- α-calcium difluoride, bromine-for-fluorine substitution: HSE06 (remark: this charge state isn't settled) Br–F nearest-neighbour bond length for charge +4 1.89 angstrom, off-center distance of the Br dopant, charge state +4 0.01 angstrom, Br–F nearest-neighbour bond length for charge +2 1.94 angstrom, off-center distance of the Br dopant, charge state +2 0.20 angstrom, Br–Ca nearest-neighbour bond length for charge 0 2.64 angstrom, off-center distance of the Br dopant, charge state 0 0.01 angstrom